First-principles data

r2SCAN run on wurtzite-stannite Cu₂HgSe₄Si, calculated at 300 K finished: median phonon mean free path for heat conduction = 64 nm, median heat-carrier speed = 1.7 km/s, median τ of heat-carrying phonons = 37 ps
r2SCAN run on LuBi2O4Br [P4/mmm], at 300 K finished: median phonon mean free path for heat conduction = 29 nm, median heat-carrier speed = 2.0 km/s, median τ of heat-carrying phonons = 14 ps
r2SCAN+rVV10 run on orthorhombic PdSe2 [Pbca], at 600 K finished: median phonon mean free path for heat conduction = 18 nm, median heat-carrier speed = 2.1 km/s, median τ of heat-carrying phonons = 8.1 ps
r2SCAN+U run on LuTiO3 [Pnma], at 600 K finished: median phonon mean free path for heat conduction = 10 nm, median heat-carrier speed = 2.6 km/s, median τ of heat-carrying phonons = 4.2 ps
r2SCAN run on GaGeHSr [#156], calculated at 300 K finished: median phonon mean free path for heat conduction = 30 nm, median heat-carrier speed = 2.3 km/s, median τ of heat-carrying phonons = 12 ps
r2SCAN+U run on NiO₃V [#2], calculated at 600 K finished: median phonon mean free path for heat conduction = 20 nm, median heat-carrier speed = 3.8 km/s, median τ of heat-carrying phonons = 4.2 ps
r2SCAN run on orthorhombic dimolybdenum carbide, calculated at 300 K finished: median phonon mean free path for heat conduction = 72 nm, median heat-carrier speed = 3.2 km/s, median τ of heat-carrying phonons = 24 ps
r2SCAN run on rhodium(III) oxide(II), calculated at 600 K finished: median phonon mean free path for heat conduction = 46 nm, median heat-carrier speed = 3.7 km/s, median τ of heat-carrying phonons = 11 ps
r2SCAN run on CaGe₂NbO₇ [#5], calculated at 300 K finished: median phonon mean free path for heat conduction = 2.4 nm, median heat-carrier speed = 2.6 km/s, median τ of heat-carrying phonons = 1.0 ps
r2SCAN+rVV10 run on As₂P [#12], calculated at 600 K finished: median phonon mean free path for heat conduction = 30 nm, median heat-carrier speed = 2.3 km/s, median τ of heat-carrying phonons = 11 ps
r2SCAN+rVV10 run on Cs3Nb2Br9 [P63/mmc], at 300 K finished: median phonon mean free path for heat conduction = 12 nm, median heat-carrier speed = 1.3 km/s, median τ of heat-carrying phonons = 7.5 ps
r2SCAN run on B2 nickel monoaluminide, calculated at 300 K finished: median phonon mean free path for heat conduction = 41 nm, median heat-carrier speed = 3.8 km/s, median τ of heat-carrying phonons = 11 ps
r2SCAN run on AlIn₂MnS₆ [#15], calculated at 300 K finished: median phonon mean free path for heat conduction = 85 nm, median heat-carrier speed = 2.9 km/s, median τ of heat-carrying phonons = 26 ps
r2SCAN run on Y2SiO5 [P21/c], at 600 K finished: median phonon mean free path for heat conduction = 4.7 nm, median heat-carrier speed = 3.3 km/s, median τ of heat-carrying phonons = 1.4 ps
r2SCAN run on F₂Ga₂O₄Si [#62], calculated at 600 K finished: median phonon mean free path for heat conduction = 42 nm, median heat-carrier speed = 4.0 km/s, median τ of heat-carrying phonons = 9.3 ps
r2SCAN+U run on B₃LaNiO₇ [#67], calculated at 300 K finished: median phonon mean free path for heat conduction = 43 nm, median heat-carrier speed = 3.8 km/s, median τ of heat-carrying phonons = 12 ps
r2SCAN+rVV10 run on ordered CdSe₀.₈S₀.₂ [#156], calculated at 300 K finished: median phonon mean free path for heat conduction = 84 nm, median heat-carrier speed = 1.5 km/s, median τ of heat-carrying phonons = 46 ps
r2SCAN run on Al₁₀MgO₁₆ [#160], calculated at 300 K finished: median phonon mean free path for heat conduction = 100 nm, median heat-carrier speed = 5.8 km/s, median τ of heat-carrying phonons = 14 ps
r2SCAN+rVV10 run on S₇Sb₂Ta₂ [#44], calculated at 300 K finished: median phonon mean free path for heat conduction = 52 nm, median heat-carrier speed = 2.1 km/s, median τ of heat-carrying phonons = 23 ps
r2SCAN run on Nd₃O₇Ta [#20], calculated at 300 K finished: median phonon mean free path for heat conduction = 26 nm, median heat-carrier speed = 2.8 km/s, median τ of heat-carrying phonons = 9.6 ps
r2SCAN+U run on PrCrO₃ (praseodymium chromite) [#62], calculated at 600 K finished: median phonon mean free path for heat conduction = 39 nm, median heat-carrier speed = 3.3 km/s, median τ of heat-carrying phonons = 9.5 ps
r2SCAN run on ordered Ga₀.₇₅Al₀.₂₅P [#121], calculated at 600 K finished: median phonon mean free path for heat conduction = 330 nm, median heat-carrier speed = 3.4 km/s, median τ of heat-carrying phonons = 94 ps
r2SCAN+rVV10 run on CuIn₃Sb₂Te₂ [#115], calculated at 300 K finished: median phonon mean free path for heat conduction = 110 nm, median heat-carrier speed = 1.8 km/s, median τ of heat-carrying phonons = 64 ps
r2SCAN run on BaMgO₈S₂ [#148], calculated at 600 K finished: median phonon mean free path for heat conduction = 5.9 nm, median heat-carrier speed = 2.5 km/s, median τ of heat-carrying phonons = 2.2 ps